Calculated properties

| compound | symmetry | case | functional | result |
|---|---|---|---|---|
| Sr3Sc2O6 | I4/mmm | - | DFT-PBEsol | static dielectric constant ε_0 30 |
| monoclinic ordered Sn0.25Si0.625Ge0.125 | Pm | - | RPA@r2SCAN | ΔE_f 0.1 eV/atom |
| trigonal Nb2CuCS2 | P3m1 | 7.5 GPa | DFT (r2SCAN) | minimum optical phonon frequency ω_min at the Γ point (imaginary modes negative) 99.87 1/cm |
| tetragonal CaMg2NSb | P4/mmm | - | DFT (LDA) | ΔE_f -1.0 eV/atom |
| Te2Se | R3m | - | HSE06+D3(BJ) | calculated E_g^dir 0.957 eV |
| orthorhombic Cs2ZnCl2F3 | Cmmm | - | DFT-PBEsol | ΔE_f -2.0 eV/atom |
| monoclinic SnHfGe2O7 | C2 | - | DD-RSH-CAM | calculated bandgap energy 5.0 eV |
| orthorhombic TiAl2Si | Cmcm | - | DFT-PBEsol | bulk modulus B 118 GPa |